Calculated properties

| Formula | Space group | System | Theory | Remark | Result |
|---|---|---|---|---|---|
| an O vacancy with added H near the interface of amorphous Al2O3 on amorphous In3GaZn2O8 | - | 1.3 Å into the amorphous Al2O3 from interface 1 | r²SCAN | one site in one model; the defect moves or rebonds away from this site; a lower state of another sort isn't counted; a lower structure may be missing; the passivant doesn't stay bonded at the defect; includes a wider rearrangement of the stack; not checked against measurements | binding energy (positive if bound) relative to interstitial H 5.8 Å into the amorphous Al2O3, Fermi level at the VBM of amorphous In3GaZn2O8 0.70 eV; binding energy versus interstitial H 5.8 Å into amorphous Al2O3, positive if bound, n-type limit with E_F at the a-In3GaZn2O8 CBM 0.70 eV |
| amorphous phase of In-Ga-Zn-O with 2:3:1 cation stoichiometry | - | O atom (bonded to 2 In and 1 Ga; 1.70 Å from the defect) at interstitial H (charge -1; as a hydroxyl; nearest metals Ga at 2.5 Å, In at 2.7 Å, In at 2.8 Å, In at 3.0 Å and Ga at 3.0 Å) | LAK on r2SCAN geometries | such values missed their lab check; a learned potential made the glass; it may ionize in a larger cell; metals trap two of the electrons, and in HSE06 such forms are almost never as stable as charge +1 | ¹⁷O NMR quadrupolar coupling parameter C_Q -3.00 MHz |
| gallium zinc oxide (amorphous, 5 Ga per 1 Zn) | - | Ga atom (bonded to 4 O; 2.80 Å from the defect) at an O vacancy with one H 2.4 Å away (charge -1; as H on metal; the missing O was bonded to 2 Ga and 1 Zn; the metals nearest to the vacant site are Ga at 1.5 Å, Zn at 1.7 Å, Ga at 2.1 Å, Ga at 2.6 Å and Ga at 2.9 Å) | LAK on r2SCAN geometries | such values missed their lab check; a learned potential made the glass; metals trap two of the electrons | C_Q(⁷¹Ga) -22.9 MHz |
| monoclinic zirconium dioxide | - | nearest-neighbor F_O–La_Zr pair, charge +1, spin 1/2, on the O site with 3 Zr at a mean 2.09 Å, about C1 symmetry, nucleus: O with 1 O at 2.10 Å and 4 Zr at 2.22 to 2.47 Å, 2.1 Å from the atom with the most spin | HSE | a lower, rearranged state exists | ¹⁷O A-tensor eigenvalue of smallest magnitude 1.72 MHz; principal component of A(¹⁷O) with the second-largest magnitude 2.63 MHz; ¹⁷O A-tensor eigenvalue of largest magnitude -221 MHz; A_iso^core(¹⁷O) 64.0 MHz |
| reaction Ni(EtCp)2* + H* → Ni(EtCp)* + EtCpH* on Ni/Si-terminated NiSi(010) (axes b < a < c) | - | EtCpH: 1-ethylcyclopentadiene | harmonic transition-state theory on RPBE//rev-vdW-DF2 | the path may rise further; may include a sideways shift of the top layer, which this method favours; only an estimate, as no saddle converged | base-10 logarithm of the per-site forward rate constant in s⁻¹ at 200 °C and unit coverages -2.1; base-10 logarithm of the per-site forward rate constant in s⁻¹ at 300 °C and unit coverages 0.7; base-10 logarithm of the per-site forward rate constant in s⁻¹ at 400 °C and unit coverages 2.7; log₁₀(k_−1/s⁻¹), reverse step, per site with θ = 1 for each reacting adsorbate, T = 300 °C -11.8 |
| Nb4N3 | I4/mmm | Cd dissolved, rich limits from the elemental reference phases or the onset of spontaneous vacancy formation, neglecting secondary compound phases | optB86b-vdW on r2SCAN geometries | not checked against measurements | Q_int (equilibrium, Nb-rich, from the most stable site) 6.50 eV; Q_int (equilibrium, N-rich, from the most stable site) 8.51 eV |
| silicon carbide (SiC) | P63mc | Li in an interstitial site at the C core of the sessile vacancy-type Frank partial, 4H polytype, b = 1/4[0001], ξ along ⟨11-20⟩, faulted (0001) plane, lowest-energy core among those searched, 12.3 Å line length per defect | r²SCAN | not checked against measurements | (+1/0) transition level above the bulk valence band maximum for the defect at the dislocation core 0.85 eV |
| Rh interstitial in a-GeS2 | - | lowest-energy site per supercell, averaged over supercells | DD-PBE0 on r2SCAN geometries | not checked against measurements; a learned potential made the glass; the guest binds to a flaw of the glass in some cells | (0/+) CTL above the VBM 1.18 eV; (-/0) CTL above the VBM 1.42 eV |
| hafnon (hafnium orthosilicate) | - | nearest-neighbor F_O–Ti_Hf pair, charge -1, spin 1, about Cs symmetry, nucleus: Hf with 8 O at 2.10 to 2.31 Å, 3.55 Å from the atom with the most spin | DD-PBE0 on HSE06 geometries | - | integrated spin magnetization in the atom's Voronoi volume 0.004 electrons |
| NbN(100), starting from the clean surface, with 2.6 N per nm² each exchanged for 3 Cl | - | simulation cell with a 0.78 nm² cross-section parallel to the surface | r2SCAN+rVV10 | - | number of broken back bonds per cell 0 |
| hexagonal La2O3 | P-3m1 | N on O's site, net spin 2 μB at charge +3 and 1 μB at charge +2 | r²SCAN | one charge is never the lowest (negative U); such barriers missed their lab check, and real ones can be far lower | Marcus electron-capture barrier, q = +3 1.10 eV |
| amorphous phase of In-Ga-Zn-O with 1:2:1 cation stoichiometry | - | O atom (bonded to 3 Ga at 1.85 to 1.93 Å), quenched sample no. 5, free of defects | LAK on r2SCAN geometries | such values missed their lab check; a learned potential made the glass | ¹⁷O NMR quadrupolar coupling parameter C_Q 4.24 MHz |
| NiF2 (110) surface | - | reaction Ni* + 2 F* + TMEDA(g) → Ni vacancy + NiF2(TMEDA)(g) (TMEDA = tetramethylethylenediamine) at a top Ni atom (originally bonded to 5 F), simulation cell with a 1.20 nm² cross-section parallel to the surface | ωB97M-V//r2SCAN+rVV10 | not checked against measurements; another spin state is close in energy | overall reaction energy per atom removed 3.32 eV |
| clean (001) face of TiSi2 in the C54 structure | - | C atom (bonded to 3 H and C; one of 6 alike) of intact adsorbed SiH2(NHtBu)2, adsorbate coverage of 0.64 per nm² | r2SCAN ΔSCF on r2SCAN+rVV10 geometries | its lab check passed, but had no case like this; the thin slab distorts; the surface is metastable, as it has a lower form; at best metastable, as a reacted form is lower; the hole is probably overscreened in this small cell | C 1s binding energy (referenced to the Fermi level, calibrated to one measured line) 285.45 eV |
| ordered Mg₀.₁₂₅Zn₀.₈₇₅Se | F4̄3m, No. 216 | B dopant on a Zn site, an ordered alloy, on the 24g site with 4 Se neighbours at a mean 2.46 Å | HSE06 + a hydrogenic model with r2SCAN's band mass | the host's gap may be too narrow; this method missed its lab check | (0/+) CTL above the VBM 2.47 eV; (0/+) CTL below the CBM 0.02 eV |
| one Co adatom at the triangular-microfaceted B step of the Ru(0001) surface | - | - | GGA-PBEsol | the same calculation in r2SCAN+rVV10 missed its lab check on barriers | upper-terrace diffusion barrier (hopping) 0.336 eV; diffusion barrier for hopping along the lower step edge 0.539 eV; step-descent barrier by hopping, from the upper step edge 0.641 eV; saddle-point energy for hopping down the step relative to the terrace-diffusion saddle point 0.469 eV; downhill exchange barrier at the step, from the upper edge 0.843 eV; E_ES (exchange), descent saddle relative to terrace saddle 0.671 eV |
| monoclinic HfO2 | P21/c | La on Hf's site next to N on O's site, charge -1, spin 1/2, on the O site with 4 Hf at a mean 2.20 Å, about C1 symmetry, nucleus: N with 3 Hf at 2.17 to 2.24 Å and 1 La at 2.42 Å, part of the defect and with the most spin | HSE | this charge is never the stable one | isotropic part of the nitrogen-14 hyperfine tensor 19.7 MHz; dipolar hyperfine coupling T of ¹⁴N (A∥ = A_iso + 2T) 36.8 MHz; ¹⁴N NQCC 5.74 MHz; η_EFG 0.05; integrated spin magnetization in the atom's Voronoi volume 0.811 electrons; s-projected spin magnetization within the atom's PAW sphere 0.017 electrons |
| bare β-Si3N4(0001) | - | C atom (in C4H10AlO; bonded to 3 H and Al) of the adsorbed product of the step AlMe2(OiPr) → AlMe(OiPr)* + Me*, coverage 0.67 per nm² | r2SCAN on r2SCAN+rVV10 geometries | the surface is metastable, as it has a lower form; the product may have lower forms | net Bader charge of the carbon atom in the ground state -0.73 e; C Bader charge (core-hole state, incl. hole charge) -1.38 e; Bader electrons gained by the adsorbate upon core-hole creation (overestimates the charge transfer) 0.14 |
| wurtzite Al0.67Sc0.33N with Zn on 2.08% of the cation sites and Si on 2.08% of the cation sites | - | stress-free, one quasi-random Al30Sc16SiZnN48 cell, uniform polarization reversal through the layered hexagonal structure | DFT-LDA | not checked against measurements | ferroelectric switching energy barrier 51.1 meV per formula unit; E_reversed − E_initial (dopants fixed in place) 7.4 meV per formula unit; switched charge density along c divided by two (P_s) 109.8 μC/cm2 |
| amorphous phase of In-Ga-Zn-O with 1:4:1 cation stoichiometry | - | O atom (bonded to 3 Ga at 1.80 to 2.08 Å), quenched sample no. 7, free of defects | LAK on r2SCAN geometries | such values missed their lab check; a learned potential made the glass | ¹⁷O NMR quadrupolar coupling parameter C_Q 4.20 MHz |
| carbon (C) | Fd-3m | Pt_C defect, charge -1, spin 3/2, about Td symmetry, nucleus: C with 4 C at 1.52 to 1.55 Å, 3.94 Å from the atom with the most spin, mean of 12 alike | HSE | - | isotropic ¹³C hyperfine coupling constant 13.5 MHz; ¹³C anisotropic hyperfine parameter b (A∥ = a + 2b) 1.18 MHz; integrated spin magnetization in the atom's Voronoi volume 0.029 electrons; s-projected spin magnetization within the atom's PAW sphere 0.006 electrons; integrated p spin density inside the atomic PAW sphere 0.016 electrons |
| CH3CH2OH* dissociation to CH3CH2O* and H* on Ir(111) with 1.9 preadsorbed methylcyclopentadienyl groups per nm² | - | 1.61 nm² of surface per periodic cell | r2SCAN+rVV10//rev-vdW-DF2 | the same calculation in rev-vdW-DF2 missed its lab check on clean surfaces' barriers | activation barrier relative to the adsorbed reactant 0.67 eV; reverse activation barrier from the separately adsorbed products 0.59 eV |
| gaseous SnCl4(PH3) | - | name: tetrachloro(phosphine)tin | ωB97M-V//ωB97X-D3(BJ) | not checked against measurements | AEA to a weakly bound anionic complex of fragments 2.51 eV; vertical detachment energy of the anion (weakly bound fragments) 3.69 eV |
| shorted metal-ferroelectric-metal structure of Pca2_1 HfO2(001) with N-terminated ZrN(111) as top and bottom electrodes | - | t_FE = 8 cation layers, B1-ZrN strained to the FE lattice, abrupt monodomain model, P vs. cubic fluorite | TASK on r2SCAN+rVV10 geometries | not checked against measurements; the electrode is strained by up to 6.9%; an electrode reconstructed | E_z in the film (+z along the out-of-plane polarization) 9.4 MV/cm |
| gas-phase electron-impact dissociative ionization Fe(CO)2(NO) + e⁻ → CO⁺ + Fe(CO)(NO) + 2e⁻ | - | - | CCSD(T)//ωB97X-D3(BJ) | not checked against measurements; some of this molecule's thresholds have a large triples correction | thermochemical threshold at 0 K 15.37 eV |
| adsorbed CH3N(CH3)CHCH2 on Al-terminated NiAl(100) | - | - | r2SCAN+rVV10//rev-vdW-DF2 | the same calculation in rev-vdW-DF2 missed its lab check | chemisorption or physisorption energy (negative if bound) -2.64 eV; formation energy (gas-phase references: CH4, NH3, H2) 2.33 eV |
| MgZn3Se4 | P-43m | Ni_i defect, atomically ordered alloy, each species in equilibrium with its pure elemental phase | HSE | a lower state may be missing; a hybrid suits this metal reservoir poorly; not checked against measurements | defect formation energy at mid-gap 0.87 eV; defect charge state q (E_F at midgap) 1 e; charge-state +2 formation energy (E_F at the VB maximum) -0.74 eV; charge-state +1 formation energy (E_F at the VB maximum) -0.45 eV; charge-state 0 formation energy (E_F at the VB maximum) 1.68 eV |
| bare anatase TiO2(101) | - | etch step SF4(g) → F (on 1 Ti) + SF3 (on 1 O) (SF4 breaking its S-F bond), 1.16 nm² cell | rev-vdW-DF2//r2SCAN+rVV10 | not checked against measurements; the adsorbed state has already changed a bond | adsorption energy E_ads before reaction (negative = exothermic) -0.95 eV |
| indium gallium oxide (amorphous, 1 In per 2 Ga) | - | O atom (bonded to 1 In and 2 Ga at 1.86 to 2.09 Å) (the higher in coupling of 2 such), quenched sample no. 8, free of defects | r2SCAN with semicore states | such values missed their lab check; a learned potential made the glass | ¹⁷O NMR quadrupolar coupling parameter C_Q 4.83 MHz |
| the transition state in the aqueous cleavage of the Sn-O bond of SnF3-OSn(OH)3 (a cluster model of SnO2) by acid hydrolysis with H3O⁺ | - | 3 further explicit waters, etchant at 1 mol/L, hydrolysis; at this point: Sn-O breaks and H transfer | B3LYP-D4/C-PCM | - | distance between the central Sn and the leaving O 3.325 Å; absolute value of the imaginary frequency 72 cm^-1 |
| one Br atom on free-standing graphene with a divacancy | - | at the transition state for passing through | rev-vdW-DF2 on r2SCAN+rVV10 geometries | bonds of the sheet break open | total magnetization 1 μB |
| NiCl2(10-14) | - | ligand transfer Cl* + Zn(CH3)2 → CH3* + ZnCl(CH3), which hands CH3 to a top Ni atom (originally bonded to 5 Cl), 1.44 nm² cell | HSE06-D3(BJ)//r2SCAN+rVV10 | r2SCAN+rVV10 missed its lab check on barriers; a lower path may exist; its electronic state is in doubt; no saddle was found; the product has a lower form | barrier height measured from the adsorbed state 2.04 eV; max_(i<j) (E_j − E_i) along the reaction path, including desorption 2.04 eV |